First-principles data

Calculations on the third transition state in the aqueous cleavage of the Zr-O bond of Zr(OH)3-OSi(OH)3 (a cluster model of a silicate of Zr) by HF with H3O⁺ (3 further explicit waters, etchant at 1 mol/L, its parts already together, a path on which the metal first binds the new group; at this point: Zr-O breaks) with ωB97M-V/SMD//B3LYP-D4 yield a Zr-O Wiberg bond order (bond to the leaving group) of 0.08.